First-principles data

Compound, Space group, Case, Theory, Remark, Result
Co1 Fe1 O2, "P4/mmm, No. 123", "(110) surface plane, film 6.3 angstroms in thickness", PBEsol, not the ground state; doubtful, density of states within about 0.2 eV of the Fermi level 0.997 states/eV per atom; spin polarisation near the Fermi level -84.67 %
Al1 Cu1, "R-3m, No. 166", "(10-10) surface plane, film 6.3 angstroms in thickness", AM05, -, density of states within about 0.2 eV of the Fermi level 0.320 states/eV per atom
C11b Hf2Cu, -, "(110) surface plane, film 6.6 angstroms in thickness", r2SCAN+rVV10, -, density of states within about 0.2 eV of the Fermi level 1.166 states/eV per atom
orthorhombic RhGe, -, "(001) surface plane, film 6.5 angstroms in thickness", r2SCAN+SOC, -, density of states within about 0.2 eV of the Fermi level 0.331 states/eV per atom
ordered Hf0.75Zr0.25N, "R-3m, No. 166", "(11-20) surface plane, film 4.8 angstroms in thickness", PBE, -, density of states within about 0.2 eV of the Fermi level 0.678 states/eV per atom
AuCd, P-6m2, "(11-20) surface, 10.6 Å film", PBE+D3, -, density of states within about 0.2 eV of the Fermi level 0.332 states/eV per atom
FeB-type HfSi, -, "(100) surface plane, film 13.8 angstroms in thickness", PBE, -, density of states within about 0.2 eV of the Fermi level 0.483 states/eV per atom
Mo2 W1, "P-3m1, No. 164", "(10-10) surface plane, film 3.8 angstroms in thickness", LDA, -, density of states within about 0.2 eV of the Fermi level 1.085 states/eV per atom
Fe1 Rh1, -, "(110)-oriented film, approximately 8 Å thick, with Mg on the outermost Fe sites", PBEsol, -, density of states within about 0.2 eV of the Fermi level 0.759 states/eV per atom; spin polarisation near the Fermi level -11.81 %; largest spin moment on one atom 3.023 μB
C1 Si2, "P3m1, No. 156", -, PBEsol, -, density of states within about 0.2 eV of the Fermi level 0.218 states/eV per atom
MgAgAs-type LuAuSn, -, "(110) surface plane, film 7.0 angstroms in thickness", PBE, -, density of states within about 0.2 eV of the Fermi level 0.928 states/eV per atom
InCu3O2, R-3m, "(0001) surface, 9.7 Å film", WC, -, density of states within about 0.2 eV of the Fermi level 0.046 states/eV per atom
Ti3CN2, P-3m1, "(10-10) surface, 5.2 Å film", LDA, -, density of states within about 0.2 eV of the Fermi level 0.505 states/eV per atom
YSi2, P6/mmm, "(11-20) surface, 6.1 Å film", PBE, -, density of states within about 0.2 eV of the Fermi level 0.386 states/eV per atom
tetragonal WSi2, I4/mmm, "(001) surface, 3.9 Å film", PBEsol, -, density of states within about 0.2 eV of the Fermi level 1.127 states/eV per atom
Se1 Ti1, "Pnma, No. 62", "(001) surface plane, film 6.3 angstroms in thickness", r²SCAN, -, density of states within about 0.2 eV of the Fermi level 0.792 states/eV per atom